Task: estimate the HSE06 with spin–orbit coupling result for the junction between GaAs and In<sub>0.375</sub>Ga<sub>0.625</sub>As<sub>0.3125</sub>P<sub>0.6875</sub> on GaAs(001).
Answer: E<sub>c</sub>(second layer) - E<sub>c</sub>(first layer) 0.048 eV, E<sub>v</sub>(first layer) - E<sub>v</sub>(second layer) 0.258 eV, calculated E<sub>g</sub>(first layer) 1.304 eV and calculated E<sub>g</sub>(second layer) 1.611 eV

Q: What does a dielectric-dependent hybrid with spin–orbit coupling give for the junction between BaHf<sub>x</sub>Ge<sub>1−x</sub>O<sub>3</sub> (x = 0.75) and BaSnO<sub>3</sub> on NdScO<sub>3</sub>(001) (remark: this method failed a lab check: barrier for electrons)?
A: The E<sub>c</sub>(second layer) - E<sub>c</sub>(first layer) is -2.610 eV.

Task: estimate the a dielectric-dependent hybrid with spin–orbit coupling result for the junction between LaAlO<sub>3</sub> and YGaO<sub>3</sub> on YGaO<sub>3</sub>(001) (remark: this method failed a lab check: barrier for electrons).
Answer: E<sub>c</sub>(second layer) - E<sub>c</sub>(first layer) 0.614 eV

Q: What does HSE06 with spin–orbit coupling give for the junction between InP and In<sub>0.5</sub>Al<sub>0.125</sub>Ga<sub>0.375</sub>As on InP(110)?
A: The E<sub>c</sub>(second layer) - E<sub>c</sub>(first layer) is -0.183 eV, the E<sub>v</sub>(first layer) - E<sub>v</sub>(second layer) is -0.383 eV, the calculated E<sub>g</sub>(first layer) is 1.384 eV and the calculated E<sub>g</sub>(second layer) is 0.819 eV.

Task: estimate the HSE06 with spin–orbit coupling result for the junction between Ge<sub>1−x</sub>Sn<sub>x</sub> (x = 0.03125) and Si<sub>0.71875</sub>Ge<sub>0.25</sub>Sn<sub>0.03125</sub> on Ge(001).
Answer: E<sub>c</sub>(second layer) - E<sub>c</sub>(first layer) -0.463 eV, E<sub>v</sub>(first layer) - E<sub>v</sub>(second layer) 0.457 eV, calculated E<sub>g</sub>(first layer) 0.614 eV and calculated E<sub>g</sub>(second layer) 0.608 eV

Task: estimate the HSE06 with spin–orbit coupling result for the junction between InP and In<sub>0.625</sub>Ga<sub>0.375</sub>As<sub>0.625</sub>P<sub>0.375</sub> on InP(001).
Answer: E<sub>c</sub>(second layer) - E<sub>c</sub>(first layer) -0.190 eV, E<sub>v</sub>(first layer) - E<sub>v</sub>(second layer) -0.323 eV, calculated E<sub>g</sub>(first layer) 1.384 eV and calculated E<sub>g</sub>(second layer) 0.871 eV

Task: estimate the HSE06 with spin–orbit coupling result for In0.0625Ga0.9375As/In0.375Al0.625P on In0.4375Ga0.5625P(001).
Answer: E<sub>c</sub>(second layer) - E<sub>c</sub>(first layer) 0.103 eV, E<sub>v</sub>(first layer) - E<sub>v</sub>(second layer) 0.864 eV, calculated E<sub>g</sub>(first layer) 1.207 eV and calculated E<sub>g</sub>(second layer) 2.174 eV

Q: What does HSE06 with spin–orbit coupling give for the junction between GaP and In<sub>0.0625</sub>Ga<sub>0.9375</sub>As<sub>0.25</sub>P<sub>0.75</sub> on GaP(110)?
A: The E<sub>c</sub>(second layer) - E<sub>c</sub>(first layer) is -0.114 eV, the E<sub>v</sub>(first layer) - E<sub>v</sub>(second layer) is -0.279 eV, the calculated E<sub>g</sub>(first layer) is 2.218 eV and the calculated E<sub>g</sub>(second layer) is 1.826 eV.

Task: estimate the HSE06 with spin–orbit coupling result for the junction between In<sub>x</sub>Al<sub>1−x</sub>P (x = 0.9375) and In<sub>0.5625</sub>Ga<sub>0.4375</sub>As<sub>0.625</sub>P<sub>0.375</sub> on InP(001).
Answer: E<sub>c</sub>(second layer) - E<sub>c</sub>(first layer) -0.229 eV, E<sub>v</sub>(first layer) - E<sub>v</sub>(second layer) -0.356 eV, calculated E<sub>g</sub>(first layer) 1.483 eV and calculated E<sub>g</sub>(second layer) 0.899 eV

Task: estimate the a dielectric-dependent hybrid with spin–orbit coupling result for the junction between LaAlO<sub>3</sub> and NaNbO<sub>3</sub> on NaNbO<sub>3</sub>(001) (remark: this method failed a lab check: barrier for electrons).
Answer: E<sub>c</sub>(second layer) - E<sub>c</sub>(first layer) -2.064 eV

Q: What does HSE06 with spin–orbit coupling give for the junction between AlAs<sub>1−x</sub>Sb<sub>x</sub> (x = 0.125) and GaAs on GaAs(110)?
A: The E<sub>c</sub>(second layer) - E<sub>c</sub>(first layer) is -0.026 eV, the E<sub>v</sub>(first layer) - E<sub>v</sub>(second layer) is -0.268 eV, the calculated E<sub>g</sub>(first layer) is 1.599 eV and the calculated E<sub>g</sub>(second layer) is 1.304 eV.

Q: What does HSE06 with spin–orbit coupling give for In0.375Ga0.625As/In0.625Al0.375As on InP(001)?
A: The E<sub>c</sub>(second layer) - E<sub>c</sub>(first layer) is 0.339 eV, the E<sub>v</sub>(first layer) - E<sub>v</sub>(second layer) is 0.208 eV, the calculated E<sub>g</sub>(first layer) is 0.602 eV and the calculated E<sub>g</sub>(second layer) is 1.149 eV.

Task: estimate the HSE06 with spin–orbit coupling result for GaP/AlAs0.4375P0.5625 on GaP(001).
Answer: E<sub>c</sub>(second layer) - E<sub>c</sub>(first layer) -0.581 eV, E<sub>v</sub>(first layer) - E<sub>v</sub>(second layer) 0.235 eV, calculated E<sub>g</sub>(first layer) 2.218 eV and calculated E<sub>g</sub>(second layer) 1.872 eV

Task: estimate the a dielectric-dependent hybrid with spin–orbit coupling result for the junction between KNb<sub>x</sub>Sb<sub>1−x</sub>O<sub>3</sub> (x = 0.25) and CaSnO<sub>3</sub> on LaGa<sub>0.75</sub>Lu<sub>0.25</sub>O<sub>3</sub>(001) (remark: this method failed a lab check: barrier for electrons).
Answer: E<sub>c</sub>(second layer) - E<sub>c</sub>(first layer) 1.328 eV

Q: What does a dielectric-dependent hybrid with spin–orbit coupling give for the junction between YInO<sub>3</sub> and Y<sub>x</sub>Bi<sub>1−x</sub>ScO<sub>3</sub> (x = 0.5) on PbSnO<sub>3</sub>(001) (remark: this method failed a lab check: barrier for electrons)?
A: The E<sub>c</sub>(second layer) - E<sub>c</sub>(first layer) is -0.023 eV.

Q: What does HSE06 with spin–orbit coupling give for the junction between GaAs<sub>1−x</sub>P<sub>x</sub> (x = 0.1875) and GaAs on GaAs(001)?
A: The E<sub>c</sub>(second layer) - E<sub>c</sub>(first layer) is -0.099 eV, the E<sub>v</sub>(first layer) - E<sub>v</sub>(second layer) is -0.056 eV, the calculated E<sub>g</sub>(first layer) is 1.459 eV and the calculated E<sub>g</sub>(second layer) is 1.304 eV.